DFT results

bare, unpassivated (110) RuAl, Ru atom (bonded to 10 C) of intact adsorbed RuCp2, coverage 1.00 per nm² / r2SCAN ΔSCF on r2SCAN+rVV10 geometries (remark: not checked against measurements; at best metastable, as a reacted form is lower; a charge-transfer final state, so the main line may lie higher; less sure for a transition metal in a compound) / core-level Ru 3d5/2 binding-energy shift (relative to Ru bonded to 10 C in gaseous RuCp2, after adding the adsorbate-free surface's work function): -0.55 eV / final-state (screening) part of the Ru 3d5/2 shift (relative to Ru bonded to 10 C in gaseous RuCp2, after adding the adsorbate-free surface's work function): -1.99 eV